First-principles data

[r²SCAN+rVV10] clean (111) surface of copper, surface Cu atom (bonded to H and 9 Cu; level with the adsorbate-free surface's top heavy atom; one of 6 alike) beside the adsorbed product of the step SiH2* → SiH* + H* (earlier: SiH4 dissociates at its bond to H, then the fragment gives H to the face), adsorbate coverage of 1.14 per nm² (remark: the product may have lower forms): Cu–H bond length = 1.73 Å, lower end of the Cu–Cu bond-length range = 2.47 Å, d_max(Cu–Cu) = 2.58 Å